Calculations on KHoO2 in R-3m, #166 with BSE on r²SCAN yield a linear dichroism of the O K edge of 1.70 Mb and a depth of the O K edge's first peak under the conduction band by the Bethe-Salpeter equation of 0.2 eV.